Simulation summary

- HfVPd10 in C2/m, no. 12: r2SCAN meta-GGA cell length a 7.893 angstrom, angle between the a and c axes of the conventional cell 108.8 deg, average of the 12 shortest interatomic distances from the Hf site 2.768 angstrom
- ordered Cd0.25Zn0.75S0.75Se0.25 in Pmm2, no. 25: r2SCAN meta-GGA cell length a 3.932 angstrom, b-axis length 3.932 angstrom, unit-cell parameter c 11.25 angstrom, ρ_calc 4.618 g/cc, mean distance to the closest neighbouring atom 2.385 angstrom